HSE06 (relaxed in HSE06) run on molecule of O₂ occupying an interstice of a low-density amorphous InGaZnO₄ network (mass density 5.24 g/cm³), at a void-edge site hosting molecular O₂ (S = 1) at q = 0, neither O coordinated to a metal (remark: a learned potential made the glass; not checked against measurements, and a related check on crystals missed; one site in one model; includes a lasting rearrangement of the glass) finished: E_CBM - E(0/2−) = 0.21 eV